Calculated properties

* InGaZnO<sub>4</sub> (amorphous, low density, 5.53 g/cm³), O atom (bonded to 2 In and 2 Zn; 3.21 Å from the defect) at an O vacancy (charge 0; the missing O was bonded to 1 In, 1 Ga and 1 Zn; nearest metals Ga at 1.6 Å, In at 1.8 Å, Zn at 1.9 Å, Zn at 3.1 Å and Zn at 3.1 Å): LAK on r2SCAN geometries (remark: such values missed their lab check; a learned potential made the glass; includes a lasting rearrangement of the glass; the sign means little, as η is near 1) quadrupole coupling C_Q of ¹⁷O 1.62 MHz